First-principles data

| Compound | Case | Theory | Remark | Result |
|---|---|---|---|---|
| Mo bicrystal (bcc) with C interstitial at its asymmetric Σ27 (1 -4 1)/(-11 -4 5) boundary, 35.4° | site no. 43 of 67 in order of increasing energy from a machine-learning potential, 0.79 solutes per nm² | r²SCAN + Landauer transport | this method missed its lab check on pure metals' clean boundaries | segregation-induced change in GB specific resistance 0.103 fΩ m²; RA product 1.05 fΩ m²; mean electron reflectivity seen from the (1 -4 1) grain 56.4 %; mean electron reflectivity seen from the (-11 -4 5) grain 55.8 %; Landauer conductance per unit area 0.5355 ×10¹⁵ S/m² |
| Cu guest atoms at the symmetric (11-23)[1-100] tilt boundary of hcp Ru | replacing Ru, 1.21 solute atoms per nm² | r²SCAN + Landauer transport | this method missed its lab check on pure metals' clean boundaries; may not be converged | segregation-induced change in GB specific resistance -0.001 fΩ m²; RA product 0.648 fΩ m²; average electron reflection coefficient 53.0 %; Landauer conductance per unit area 0.8183 ×10¹⁵ S/m² |